Simulation summary

Task: estimate the HSE06 on r2SCAN geometries result for an O atom (bonded to 2 In and 1 Ga; 3.68 Å from the defect) at an O vacancy holding one H (charge -1; as H on metal; the missing O was bonded to 1 Ga and 3 Zn; nearest metals Zn at 2.0 Å, Ga at 2.0 Å, In at 2.1 Å, Zn at 2.8 Å and Ga at 2.9 Å) in a-InGaZnO4 (cooling rate 3 K/ps) (remark: such values missed their lab check; a learned potential made the glass; metals trap two of the electrons, and in HSE06 such forms are almost never as stable as charge +1).
Answer: quadrupole coupling C_Q of ¹⁷O 2.56 MHz

Task: estimate the LAK on r2SCAN geometries result for an O atom (bonded to 2 In and 1 Ga; 3.29 Å from the defect) at interstitial H (charge +1; as a hydroxyl; nearest metals In at 2.4 Å, In at 2.8 Å, Zn at 2.8 Å, In at 2.8 Å and In at 2.9 Å) in amorphous In-Ga-Zn-O (In:Ga:Zn = 3:1:1) (remark: such values missed their lab check; a learned potential made the glass).
Answer: quadrupole coupling C_Q of ¹⁷O 4.69 MHz